r2SCAN+rVV10 predicts that α-NaFeO2-type potassium bismuth disulfide has a specific isochoric heat capacity cv at T = 298 K of 0.305 J/(g K). HSE06 + spin-orbit coupling gives electron transport in cubic rubidium chloroplatinate (Rb2PtCl6) in Fm-3m, #225 a S at carrier concentration 1e+18 cm⁻³ and T = 900 K of -681 μV K⁻¹, a S at carrier concentration 1e+19 cm⁻³ and T = 900 K of -483 μV K⁻¹, a S at carrier concentration 1e+20 cm⁻³ and T = 900 K of -287 μV K⁻¹ and a S at carrier concentration 1e+21 cm⁻³ and T = 900 K of -110 μV K⁻¹. r2SCAN + spin-orbit coupling gives holes in monoclinic BaBiO3 in C2/m (remark: The undoped crystal's own electrons and holes change the coefficient by 10 μV/K or more up to 10¹⁸ per cm³ at 300 K, up to 10²⁰ at 600 K and up to 10²⁰ at 900 K, and the second set's often at heavier doping and lower temperature too. Those values, of which some even have their sign reversed, hang on the gap, and on giving electrons and holes the same relaxation time. r2SCAN usually makes a gap too narrow. HSE06 gives these bands a gap of 0.59 eV) a S at carrier concentration 1e+18 cm⁻³ and T = 600 K of -49 μV K⁻¹, a S at carrier concentration 1e+19 cm⁻³ and T = 600 K of 102 μV K⁻¹, a S at carrier concentration 1e+20 cm⁻³ and T = 600 K of 287 μV K⁻¹ and a S at carrier concentration 1e+21 cm⁻³ and T = 600 K of 108 μV K⁻¹. DFT-r2SCAN gives orthorhombic barium cuprate (BaCuO2) in Cmcm, #63 (evaluated at temperature T = 600 K) a median speed of the phonons responsible for heat conduction along the easiest heat-flow direction of 3.0 km/s and a median lifetime of heat-carrying phonons along the direction of highest thermal conductivity of 0.66 ps.